TiNi2Sn (space group Fm-3m), (110) surface, 4.3 Å film
functional: GGA-PBEsol
surface energy per unit area: 1.6 J m⁻²

BaLa4FeCu4O13 (space group P4/m)
functional: HSEsol
maximum atom-resolved spin moment: 4.029 μB